HSE06 on r2SCAN+rVV10 geometries predicts that polar o-Hf0.5Zr0.5O2 with 6.25% of the cations replaced by Ge (epitaxial constraint: polar phase (111), biaxial strain +1%, orientation of lowest energy for this phase, 1 SQS, Hf15Zr15Ge2O64) (remark: not checked against measurements) has an energy of the highest filled state with respect to the polar Pca2_1 film's, with the anions as the alignment reference of 0.00 eV and a ΔE_CBM vs polar Pca21 film (anion alignment) of 0.00 eV. HSE06 on r2SCAN+rVV10 geometries predicts that Ti-doped tetragonal Hf0.5Zr0.5O2 (P42/nmc) with 6.25% of the cation sites substituted (epitaxial constraint: polar phase (111), biaxial strain -2%, orientation of lowest energy for this phase, 1 SQS, Hf15Zr15Ti2O64) (remark: not checked against measurements; the tetragonal cell is distorted, and is tetragonal only on average) has an energy of the highest filled state with respect to the polar Pca2_1 film's, with the anions as the alignment reference of -0.09 eV and a ΔE_CBM vs polar Pca21 film (anion alignment) of 0.17 eV. HSE06 on r2SCAN+rVV10 geometries predicts that the P21/c monoclinic phase of Hf0.5Zr0.5O2 with Ce dopants occupying 6.25% of cation sites (epitaxial constraint: polar phase (001), biaxial strain -1%, orientation of lowest energy for this phase, 1 SQS, Hf15Zr15Ce2O64) (remark: not checked against measurements) has an energy of the highest filled state with respect to the polar Pca2_1 film's, with the anions as the alignment reference of -0.09 eV and a ΔE_CBM vs polar Pca21 film (anion alignment) of 0.09 eV. HSE06 on r2SCAN+rVV10 geometries gives gadolinium-doped ZrO2 in the polar Pca2_1 phase, Gd on 6.25% of cation sites with compensating V_O on 1.56% of O sites (epitaxial constraint: polar phase (111), biaxial strain 0%, orientation of lowest energy for this phase, 1 SQS, Zr30Gd2O63) (remark: not checked against measurements; 4f levels left out) an energy of the highest filled state with respect to the polar Pca2_1 film's, with the anions as the alignment reference of 0.00 eV and a ΔE_CBM vs polar Pca21 film (anion alignment) of 0.00 eV. HSE06 on r2SCAN+rVV10 geometries gives t-phase Hf0.5Zr0.5O2 (P42/nmc) with 3.12% Mg (cation-site basis) and 1.56% compensating O vacancies (O-site basis) (epitaxial constraint: polar phase (111), biaxial strain +1%, orientation of lowest energy for this phase, 1 SQS, Zr16Hf15MgO63) (remark: not checked against measurements; the tetragonal cell is distorted, and is tetragonal only on average) an energy of the highest filled state with respect to the polar Pca2_1 film's, with the anions as the alignment reference of -0.11 eV and a ΔE_CBM vs polar Pca21 film (anion alignment) of 0.41 eV. HSE06 on r2SCAN+rVV10 geometries gives t-phase ZrO2 (P42/nmc) with 6.25% Y (cation-site basis) and 1.56% compensating O vacancies (O-site basis) (epitaxial constraint: polar phase (111), biaxial strain 0%, orientation of lowest energy for this phase, 1 SQS, Zr30Y2O63) (remark: not checked against measurements) an energy of the highest filled state with respect to the polar Pca2_1 film's, with the anions as the alignment reference of -0.15 eV and a ΔE_CBM vs polar Pca21 film (anion alignment) of 0.68 eV. HSE06 on r2SCAN+rVV10 geometries predicts that monoclinic HfO2, space group P21/c, doped with magnesium (3.12% of cation sites) and containing 1.56% compensating oxygen vacancies (epitaxial constraint: polar phase (001), biaxial strain +1%, orientation of lowest energy for this phase, 1 SQS, Hf31MgO63) (remark: not checked against measurements) has an energy of the highest filled state with respect to the polar Pca2_1 film's, with the anions as the alignment reference of -0.04 eV and a ΔE_CBM vs polar Pca21 film (anion alignment) of 0.24 eV. HSE06 on r2SCAN+rVV10 geometries predicts that calcium-doped ZrO2 in the polar Pca2_1 phase, Ca on 3.12% of cation sites with compensating V_O on 1.56% of O sites (epitaxial constraint: polar phase (111), biaxial strain 0%, orientation of lowest energy for this phase, 1 SQS, Zr31CaO63) (remark: not checked against measurements) has an energy of the highest filled state with respect to the polar Pca2_1 film's, with the anions as the alignment reference of 0.00 eV and a ΔE_CBM vs polar Pca21 film (anion alignment) of 0.00 eV. HSE06 on r2SCAN+rVV10 geometries predicts that polar orthorhombic (Pca21) ZrO2 with Sr on 3.12% of the cation sites and compensating vacancies on 1.56% of the O sites (clamped to the polar phase's (111) plane at -3% biaxial strain, in its own lowest orientation, one quasi-random Zr31SrO63 cell) (remark: not checked against measurements) has an energy of the highest filled state with respect to the polar Pca2_1 film's, with the anions as the alignment reference of 0.00 eV and a ΔE_CBM vs polar Pca21 film (anion alignment) of -0.02 eV. HSE06 on r2SCAN+rVV10 geometries gives antipolar orthorhombic Pbca HfO2 with an aluminum cation fraction of 6.25% and a compensating oxygen-vacancy concentration of 1.56% of O sites (epitaxial constraint: polar phase (001), biaxial strain 0%, orientation of lowest energy for this phase, 1 SQS, Hf30Al2O63) (remark: not checked against measurements) an energy of the highest filled state with respect to the polar Pca2_1 film's, with the anions as the alignment reference of 0.07 eV and a ΔE_CBM vs polar Pca21 film (anion alignment) of 0.02 eV. HSE06 on r2SCAN+rVV10 geometries predicts that Hf0.5Zr0.5O2 (monoclinic, P21/c) (epitaxial constraint: polar phase (001), biaxial strain -3%, orientation of lowest energy for this phase, 1 SQS, Hf16Zr16O64) (remark: not checked against measurements) has an energy of the highest filled state with respect to the polar Pca2_1 film's, with the anions as the alignment reference of -0.13 eV and a ΔE_CBM vs polar Pca21 film (anion alignment) of -0.31 eV. HSE06 on r2SCAN+rVV10 geometries gives polar orthorhombic (Pca21) Hf0.5Zr0.5O2 with Sc on 6.25% of the cation sites and compensating vacancies on 1.56% of the O sites (clamped to the polar phase's (111) plane at +2% biaxial strain, in its own lowest orientation, one quasi-random Hf15Zr15Sc2O63 cell) (remark: not checked against measurements) an energy of the highest filled state with respect to the polar Pca2_1 film's, with the anions as the alignment reference of 0.00 eV and a ΔE_CBM vs polar Pca21 film (anion alignment) of 0.00 eV.